{"formula": "Cs2Rb2TeSe", "sg": "C2/c", "case": "Imm2 order", "xc": "r²SCAN50", "remark": "doubtful: it includes the strain energy of another functional's geometry", "ΔE vs. Imma order [meV per atom]": 0.013}
{"formula": "ordered PbSe0.5Te0.5", "sg": "Fd-3m", "xc": "GFN1-xTB (tight binding)", "ΔE vs. Imma order [meV per atom]": -28.08}
{"formula": "SnPtS4", "sg": "P2/c", "xc": "GGA-PBEsol", "ΔE vs. Imma order [meV per atom]": -11.98, "harmonic mean of the directional hole effective masses [m_e]": 0.774}
{"formula": "ordered ZrSe0.5S0.5", "sg": "P2_1/m", "xc": "r²SCAN", "remark": "doubtful: it includes the strain energy of another functional's geometry", "ΔE vs. Imma order [meV per atom]": -14.68}